Computed values

crystal  symmetry  system  method  remark  result
gas-phase dissociative electron attachment e⁻ + ReO2(NMe2) → ReO(NMe2)⁻ + O  -  -  ωB97M-V//ωB97X-D3(BJ)  not checked against measurements  thermodynamic energy threshold E_thr at 0 K 5.87 eV
Ge  #227  P substituting for Ge at the Lomer dislocation, Burgers vector 1/2⟨110⟩, line along ⟨110⟩, glide plane (001), core structure: 5/7 ring, one defect per 16.1 Å of line  HSE06 on r²SCAN geometries  the same calculation in r2SCAN missed its lab check in Si; an electronic state is unsure; the crystal between the cell's cores is strongly sheared  Eb to the dislocation (q = +1, Eb > 0 attractive) 0.80 eV
substrate-free alpha-Ga2O3 film (R-3c corundum) with (11-20) orientation and 5 layers of cations  -  hkl relative to a 5.0 Å × 5.0 Å × 13.4 Å cell, unpassivated  r²SCAN+rVV10  not checked against measurements  interlayer separation Δz between cation planes 1 and 2 (plane 1 at the surface, two-face average) 2.580 angstrom; interlayer separation Δz between cation planes 2 and 3 (plane 1 at the surface, two-face average) 2.505 angstrom
bare C54-phase TiSi2(001)  -  C atom (bonded to 2 O and C, and to Si of the surface) of intact adsorbed acetic acid, θ = 0.64 nm⁻²  r²SCAN on r²SCAN+rVV10 geometries  the thin slab distorts; the surface is metastable, as it has a lower form  Bader atomic charge q(C) in the electronic ground state 0.37 e; final-state Bader charge of C, including the core-hole charge -0.29 e; Bader electrons gained by the adsorbate upon core-hole creation (overestimates the charge transfer) 0.48